Calculated properties

compound  space group  method  result
hexagonal Ti$_{2}$Co$_{3}$Si  P6$_{3}$/mmc  DFT-r2SCAN  maximum local moment m$_{max}$ 0.10 μB; saturation magnetisation μ_0M_s 0.02 T; absolute DOS spin polarization at E$_{F}$ 10 %; magnetic energy difference ΔE = E$_{other}$ − E$_{FM}$ (lowest-energy other order) 0.0 meV per magnetic atom
orthorhombic Gd$_{2}$BeO$_{4}$  Pna2$_{1}$  DFT-r2SCAN  maximum local moment m$_{max}$ 6.86 μB; saturation magnetisation μ_0M_s 0.00 T; magnetic energy difference ΔE = E$_{other}$ − E$_{FM}$ (lowest-energy other order) -2 meV per magnetic atom